Computed values

## Cd2Hg8S5Se5 (Cm), Sb substituting for Se (site 2 of 5), 10% Sb
HSE06 results
calculated gap between filled and empty levels: 0.000 eV
net spin moment of the cell: 1 μB
largest spin moment on one atom: 0.366 μB

## HfZrS2Se2 (C2/m), freestanding sheet, layer number N = 1
r2SCAN+rVV10 results
ionization potential: 6.24 eV

## KLiZnTe2 (I-4m2), (100) facet, 17.3 Å thin film
PBEsol results
ionization potential: 4.39 eV

## Sc5SiTe5 (P-1), P substituting for Te (site 3 of 3), 1 in 15
r2SCAN results
substitution energy: 0.21 eV

## Ba2SnGe (Amm2)
PBEsol results
volume: 34.9 Å³ per atom

## Sc3Co2Zn (P4/mmm), (101) facet, 11.8 Å thin film
PBEsol results
surface energy: 2.05 J/m²

## Zr3TaCr8 (Cm), Zr-site Mo (Mo_Zr) (next to 12 Cr, 3 Ta and 1 Zr), 1 of 9 replaced
MS-B86bl results
remark: doubtful: it includes the strain energy of another functional's geometry
substitution energy: 0.41 eV

## InAl3P2As2 (P3m1), neutral As-site vacancy (V_As) (next to 3 Al and 1 In), 72-atom supercell, referenced to the pure elements
LDA results
remark: doubtful: it includes the strain energy of another functional's geometry
defect formation energy: 3.91 eV

## ZrNbW4 (F-43m), Zr-site Ta (Ta_Zr), 1 of 4 replaced
PBEsol results
substitution energy: 0.75 eV

## AuAl (Pnma), (010) surface, 3.5 Å film
MGGAC results
remark: doubtful
density of states within about 0.2 eV of the Fermi level: 0.383 states/eV per atom

## BaBi2F12 (P-1), freestanding sheet, layer number N = 1
PBEsol+D3(BJ) results
mean electron mass: 1.29 electron masses

## Al7P3As4 (R3m), neutral P vacancy (site 1 of 3), 56-atom cell
LDA results
remark: doubtful: the moment doesn't fit the electron count, so bands are partly filled on this k-mesh
calculated widest gap near the Fermi level: 0.292 eV
calculated gap between filled and empty levels: 0.000 eV

## Hf3TaMn4 (P4/mmm), (110) facet, 6.6 Å thin film
PBEsol results
mean distance to the nearest neighbour: 2.607 Å
distance between the film's outermost nuclei: 4.572 Å
shortest distance between two atoms: 2.502 Å

## Ba9In4 (I4/m), (101) surface, 10.8 Å film
PBEsol results
density of states within about 0.2 eV of the Fermi level: 0.986 states/eV per atom

## ZrVI6 (P-31m), Te substituting for I, 1 in 18
rVV10 results
remark: not the ground state
substitution energy: 1.38 eV

## LiLuSTe (P3m1)
HISS+SOC results
calculated smallest direct gap: 3.593 eV
hole mass (harmonic mean over directions): 0.327 m_e

## CaZnSn (F-43m), (110) facet, 11.7 Å thin film
r2SCAN+D3(BJ)-ATM results
work function: 3.57 eV

## Zr2AuC (P63/mmc), Si substituting for C, 1 in 8
HISS results
density of states within about 0.4 eV of the Fermi level: 0.535 states/eV per atom

## MgBe2Zn2S5 (R3m), Zn-site Al (Al_Zn) (site 2 of 2), 1 of 6 replaced
HSE06 results
remark: doubtful: it includes the strain energy of another functional's geometry
substitution energy: 1.52 eV

## LaCu3Ga4 (P4/mmm), neutral Ga on the Cu site (Ga_Cu) (8-fold site), 32-site supercell
PBEsol results
density of states within about 0.4 eV of the Fermi level: 0.445 states/eV per atom

## KBe4As3 (P4/mmm), neutral Be-site vacancy (V_Be), 32-atom supercell, referenced to the pure elements
PBEsol+D3 results
remark: doubtful: it includes the strain energy of another functional's geometry
defect formation energy: 0.92 eV

## WPtNi2 (I-4m2)
r2SCAN results
volume: 12.9 Å³ per atom

## HfCoGe (Pnma), (100) facet, 12.8 Å thin film
r2SCAN results
surface energy: 2.30 J/m²

## WPt5Cu4 (P4/mmm)
r2SCAN results
volume: 13.8 Å³ per atom